{"compound": "TiPt2CuAl2", "space_group": "P2/m", "method": "rev-vdW-DF2", "D(E) averaged from about 0.4 eV below to about 0.4 eV above E_F [states/eV per atom]": 0.445}
{"compound": "Hf4PtSe6Te4", "space_group": "P3m1", "system": "point defect V(Hf)[0] (site 4 of 4), 45-atom cell", "method": "HSE06+D3(BJ)", "D(E) averaged from about 0.4 eV below to about 0.4 eV above E_F [states/eV per atom]": 0.094}
{"compound": "Ru4Pt2CoNiAl8", "space_group": "I4/mmm", "method": "DFT (LDA)", "calculated electronic band gap [eV]": 0.00}
{"compound": "Mg2Pd4AuBi", "space_group": "R-3m", "method": "DFT (r2SCAN)", "calculated electronic band gap [eV]": 0.00}
{"compound": "BiScTe3", "space_group": "R3m", "system": "isolated sheet, 2 layers", "method": "HSE06+D3", "remark": "doubtful", "CBM depth below vacuum [eV]": 5.18}
{"compound": "Ta3Rh", "space_group": "Pm-3n", "system": "point defect Ta(Rh)[0], 32-atom cell, Rh-rich", "method": "MACE-MPA-0 (machine-learned potential)", "E_f [eV]": 1.95}
{"compound": "Sc3Ni7P4", "space_group": "C2/m", "system": "point defect V(Ni)[0] (site 4 of 4), 28-atom cell", "method": "DFT-PBEsol", "D(E) averaged from about 0.4 eV below to about 0.4 eV above E_F [states/eV per atom]": 0.606}
{"compound": "Fe4Ni3", "space_group": "R3m", "method": "PET-OMat-S (machine-learned potential)", "ΔE_f [eV atom⁻¹]": 0.03}
{"compound": "Fe2Se2S", "space_group": "C2", "method": "DFT-PBEsol", "ΔE_f [eV atom⁻¹]": -0.40}
{"compound": "HfZrCTe", "space_group": "P-3m1", "method": "MACE-MPA-0 (machine-learned potential)", "compression modulus [GPa]": 157}
{"compound": "Hg2Mg7ZnSe2Te8", "space_group": "Cm", "method": "DFT (r2SCAN)", "CBM effective mass [m_0]": 0.13}
{"compound": "Sr5Au4Ge", "space_group": "P4/mmm", "method": "MACE-MPA-0 (machine-learned potential)", "ΔE_f [eV atom⁻¹]": -0.69}
{"compound": "RbMgCrBr6", "system": "(11-20) film, about 10 Å thick, with Cl for the outermost Br", "method": "hybrid DFT (HSE06)", "ionisation energy [eV]": 7.53}
{"compound": "VNiGa", "space_group": "I4mm", "system": "neutral vanadium on the nickel site, 27-atom cell", "method": "DFT (r2SCAN)", "remark": "doubtful", "mean outward relaxation of the nearest neighbours around the defect [Å]": 0.031, "maximum displacement of a host atom from its unrelaxed position [Å]": 0.039}
{"compound": "β-As2Te3", "space_group": "R-3m", "system": "isolated sheet, 3 layers", "method": "PBEsol+D3", "ionisation energy [eV]": 4.63}
{"compound": "Tl2ReBr6", "space_group": "C2/m", "system": "sheet, 2 layers", "method": "DFT (LDA)", "remark": "not the ground state", "net spin moment [μB/atom]": 0.33}
{"compound": "Hf4AlC2Se", "space_group": "P-6m2", "method": "MACE-MPA-0 (machine-learned potential)", "Voigt–Reuss–Hill shear modulus [GPa]": 97.62, "VRH-averaged elastic modulus E [GPa]": 242.0, "elastic constant C11 [GPa]": 281.8, "elastic constant C12 [GPa]": 89.54, "elastic constant C13 [GPa]": 97.50, "elastic constant C33 [GPa]": 259.9}
{"compound": "Al2O3(10-10) surface", "space_group": "P63/mmc", "system": "10.5 Å film", "measured": "Al2O3 (phase not stated): mean surface energy 0.905 J/m² (polycrystal)", "method": "r2SCAN+D3(BJ)", "surface energy per unit area [J m-2]": 1.94}
{"compound": "LaPt4Zn6", "space_group": "P-6m2", "method": "hybrid DFT (HSE06)", "D(E) averaged from about 0.4 eV below to about 0.4 eV above E_F [states/eV per atom]": 0.303}
{"compound": "Zr2RuZn(1 1 0) surface", "space_group": "P4/mmm", "system": "11.5 Å film", "method": "DFT (r2SCAN)", "average nearest-neighbor distance ⟨d_NN⟩ [Å]": 2.772, "vertical distance between the film's topmost and bottommost nuclei [Å]": 9.319, "minimum nearest-neighbour distance [Å]": 2.665}
{"compound": "NbTeSe", "space_group": "Cm", "method": "HSE06+D3(BJ)", "remark": "doubtful: this method may have relaxed the cell to another structure than the given one", "ΔE_f [eV atom⁻¹]": -0.75}
{"compound": "CuBSTe", "space_group": "I212121", "method": "DFT-PBEsol", "compression modulus [GPa]": 94}
{"compound": "Ta4SiSe8", "space_group": "F-43m", "method": "rVV10", "calculated electronic band gap [eV]": 0.00}
{"compound": "TaMo3Ir8Co4", "space_group": "Cm", "method": "DFT (r2SCAN)", "calculated electronic band gap [eV]": 0.00}
{"compound": "CaTlSCl", "space_group": "R3m", "system": "isolated sheet, 1 layer", "method": "r2SCAN+rVV10", "harmonic mean of the directional hole effective masses [m_0]": 5.801}
{"compound": "CoCr2Te4", "system": "(001) film, about 12 Å thick (on the ordered crystal's own axes)", "method": "hybrid DFT (HSE06)", "calculated electronic band gap [eV]": 0.00}
{"compound": "Sc4RuPd3", "space_group": "P4/mmm", "method": "DFT-PBEsol", "compression modulus [GPa]": 132}
{"compound": "Ga2PSb", "space_group": "I-42d", "system": "As substituting for P, 1 in 10", "method": "PET-MAD-S 1.6 (machine-learned potential)", "substitution energy E_sub [eV]": 0.06}
{"compound": "Pd6Au5Ag(0 0 1) surface", "space_group": "P2/m", "system": "6.9 Å film", "method": "DFT (r2SCAN)", "surface energy per unit area [J m-2]": 1.21}
{"compound": "Ba5Sb4", "space_group": "P21/c", "method": "DFT (r2SCAN)", "unit-cell parameter a [Å]": 10.06, "lattice parameter b [Å]": 9.161, "c-axis lattice parameter [Å]": 9.116}
{"compound": "Mg2YPd4Al(10-10) surface", "space_group": "R-3m", "system": "3.9 Å film", "method": "DFT-PBEsol", "work function Φ [eV]": 3.59}
{"compound": "Cu2Al3", "space_group": "P-3m1", "system": "point defect Sn(Cu), 1 in 12", "method": "DFT-PBEsol", "D(E) averaged from about 0.4 eV below to about 0.4 eV above E_F [states/eV per atom]": 0.295}